{"formula": "CH3N(CH)CCHN(CH2)CH2(ads) → CH3N(C)CCHN(CH2)CH2(ads) + H(ads) on Ni-terminated δ-Ni2Si(100) (axes b < a < c)", "xc": "harmonic transition-state theory on rev-vdW-DF2", "remark": "this method missed its lab check on barriers", "log10 of the forward rate constant in s⁻¹ (200 °C)": 5.4, "log10 of the forward rate constant in s⁻¹ (300 °C)": 6.8, "log10 of the forward rate constant in s⁻¹ (400 °C)": 7.8, "log10 of the backward rate constant in s⁻¹ (300 °C, per site at unit coverages)": 9.9}
{"formula": "amorphous Al2O3 with 7.2 OH/nm²", "case": "reaction [C2H3O2]* + WF6 → F* + [C2H3O2]WF5* at a full inhibitor layer of acetic acid (bound by AcOH + OH* → C2H3O2* + H2O; 5.4 per nm²), at a gas pressure of 10 Pa, in a 1.11 nm² simulation cell", "xc": "transition-state theory on rev-vdW-DF2//r2SCAN+rVV10", "remark": "not checked against measurements; an unconfirmed saddle; one patch of a glass that a learned potential made; other bonds change too; the reference layer relaxed to a lower form; the slab has a lower form; with estimated vibrations", "Arrhenius activation energy of the reaction from the adsorbed state (400 °C) [eV]": 1.52, "log10 of the rate constant of the reaction from the adsorbed state in s⁻¹ (400 °C)": 1.9, "log10 of the reverse rate constant in s⁻¹ (400 °C)": 6.8, "log10 of the forward rate per site in s⁻¹, ignoring the reverse reaction (400 °C)": -10.5}
{"formula": "an isolated pair of neutral P and S atoms", "case": "lowest electronic state found, positive if the S end is positive", "xc": "scalar-relativistic r2SCAN", "dipole moment (1.5 Å apart) [D]": 0.47, "dipole moment (1.6 Å apart) [D]": 0.23, "dipole moment (1.8 Å apart) [D]": -0.29}
{"formula": "a-Si3N4 with an areal density of 4.3 per nm² for NH2 and 4.3 per nm² for NH", "case": "reaction MoCl5 → MoCl5* (in which the surface's Si-N bond parts), lateral cell area: 1.16 nm²", "xc": "optB88-vdW//r2SCAN+rVV10", "remark": "not checked against measurements; its edge-sharing tetrahedra may be unusually reactive; one patch of a glass that a learned potential made; the slab has a lower form", "reaction energy (from the separated reactants to the adsorbed products) [eV]": -1.64}
{"formula": "α-cristobalite SiO2(101) with an F coverage of 4.9 nm⁻²", "case": "ligand transfer F* + SOCl2 → Cl* + SOFCl, which hands Cl to a top Si atom (originally bonded to 3 O and 1 F), lateral cell area of 1.63 nm²", "xc": "r2SCAN+rVV10", "Bader charge of the reacting Si atom at the transition state [e]": 3.31, "Bader charge of the reacting F atom at the transition state [e]": -0.76, "Bader charge of the reacting S atom at the transition state [e]": 1.94, "Bader charge of the reacting Cl atom at the transition state [e]": -0.70}
{"formula": "otherwise H-terminated Si(111)", "case": "reaction AsH3(g) → AsH2* + H* (dissociative adsorption) at two neighbouring top atoms (bare Si and bare Si), 1.15 nm² slab cell", "xc": "r2SCAN+rVV10", "zero-point correction to the activation barrier (from the adsorbed state) [eV]": -0.03, "zero-point correction to the transition-state energy (relative to the separated reactants) [eV]": 0.03, "zero-point correction to the adsorption energy before reaction [eV]": 0.06, "zero-point correction to the reaction energy (from the separated reactants to the product) [eV]": 0.06}
{"formula": "bare Cu(111)", "case": "reaction MoO2Cl2 → MoO2Cl* + Cl* at a full inhibitor layer of butanethiol (bound by BuSH → C4H9S* + ½ H2; 6.1 per nm²), less one molecule per cell,, 1.48 nm² cell", "xc": "rev-vdW-DF2//r2SCAN+rVV10", "remark": "not checked against measurements; from a constrained structure, not a true saddle; the inhibitors move aside, over an unknown barrier; the top may be a constrained point on the way into the layer", "transition-state energy (relative to the separated reactants) [eV]": -0.47, "shift of the transition-state energy by the inhibitor (inhibited less uninhibited surface, each at its best site) [eV]": 0.29}
{"formula": "gas-phase dissociative ionization e⁻ + GaBr3(SMe2) → GaBr2(SMe2)⁺ + Br + 2 e⁻", "xc": "PBE0-D3(BJ)//ωB97X-D3(BJ)", "remark": "not checked against measurements", "thermochemical threshold energy at 0 K [eV]": 10.10}